r2SCAN run on Sn5Ge5Si2 (P3m1), P_{Ge} (site 1 of 5), substitution level 1/15 (remark: doubtful) finished: substitution energy = 0.30 eV
HSE06 run on hexagonal YGaO3 (P63cm), Ta substituting for Ga, 1 in 6 finished: calculated largest Eg near the Fermi energy = 2.267 eV, calculated E_LUMO − E_HOMO = 2.078 eV
PBEsol run on PbC2N2S2 (C2/c), Vac_{C}⁰, 28-atom simulation cell finished: total magnetization of the cell = 2 μ_B, max. atomic spin moment ms = 0.512 μ_B
r2SCAN run on Ga2Al3BSb4As2 (Cm) finished: ⟨dNN⟩ for As = 2.157 Å, ⟨dNN⟩ for Sb = 2.564 Å
HSE12 run on Ti4SnBiN2 (P-6m2) finished: calculated energy band gap = 0.00 eV
EV93 run on NiVO4(110) (C2/c), film 4.5 angstroms in thickness finished: max. atomic spin moment ms = 0.738 μ_B
PBEsol+U run on DyAu2Al2(100) (P4/nmm), film 4.3 angstroms in thickness finished: vacuum work function = 3.99 eV
r2SCAN run on CrMo3Fe16Rh4 (P-43m) (remark: doubtful) finished: D_calc = 8.928 g/cm³, average nearest-neighbor distance = 2.507 Å, unit-cell parameter a = 6.738 Å, average bond length from Cr to its 16 closest atoms = 2.820 Å, average bond length from Mo to its 16 closest atoms = 2.826 Å
LDA run on MgCuAgZn6 (Cm) finished: near-Fermi-level density of states (DOS, window half-width ≈ 0.4 eV) = 0.280 states/eV per atom
r²SCAN+rVV10 run on SrFe2P4 (I4/mmm), Se substituting for P, 1 in 16 finished: substitution energy = 0.88 eV
PET-MAD-S 1.6 (machine-learned potential) run on MgCd2Y4Ag (I4mm) finished: G_VRH = 27.82 GPa, VRH Young's modulus = 71.44 GPa, highest Γ-point phonon frequency of the simulation cell = 225.7 cm^-1, enthalpy of mixing ΔH_mix from the P4/mmm end members Mg3Y4Ag and Cd3Y4Ag = 2.012 meV per atom, Poisson's ratio (Voigt–Reuss–Hill average) = 0.284, aggregate compressional wave velocity VP = 4.009 km/s
LDA run on Ba2MgP2 (Ibam) finished: calculated largest Eg near the Fermi energy = 0.546 eV, calculated E_LUMO − E_HOMO = 0.546 eV